Computed values

When TlCu2AsS4 (I-42m) is calculated with hybrid DFT (HSE06), the computed band gap is 1.33 eV.

When LiMnPt2 (P4/mmm) is calculated with DFT (r2SCAN), the computed band gap is 0.00 eV.

We ran DFT (r2SCAN) on La2Co3Ru (C2/m) and found that its computed band gap is 0.00 eV.

When MgNiGeO4 (Imma) is calculated with hybrid DFT (HSE06), the computed band gap is 5.03 eV.